* substitutional As on Si sites at the (101) twin boundary of MnP-type NiSi, one segregated atom for every 1.01 nm² of boundary: r²SCAN (remark: not checked against measurements) segregation energy from a substitutional site in bulk NiSi (negative if bound) (most stable site) -0.25 eV
* interstitial hydrogen close to the interface of m-HfO₂(001) with amorphous SiO₂, on the a-SiO₂ side, 3.2 Å from interface 2, bonds: 1 O at charge +1, 1 Si at charge -1: HSE (remark: one site in one model; a metastable level; its depth differs with its charge; this method missed its lab check; includes rebonding) vertical level above valence band of monoclinic HfO2 (charge -1 to 0) 0.69 eV, relaxation energy after the vertical transition (charge -1 to 0) 2.70 eV, mass-weighted displacement ΔQ between the charge states (0/-1) 9.7 amu^½ Å
* bare Cu(111) slab, reaction MoO2Cl2 → MoO2Cl* + Cl*, 0.88 nm² supercell: optB88-vdW//r2SCAN+rVV10 (remark: r2SCAN+rVV10 missed its lab check on barriers) activation barrier (from the adsorbed state) 0.13 eV, transition-state energy (relative to the separated reactants) -0.80 eV
* quartz (SiO₂) (space group P3₂21), B–S defect pair (B(Si)–S(O)), charge -1, C1 symmetry, local vibrational mode: the 2nd highest of 2, in a phonon gap: RPBE at r2SCAN's lattice (remark: its lab check passed, but had no case like this; may lie within the host's longitudinal optical band) harmonic wavenumber 883 cm-1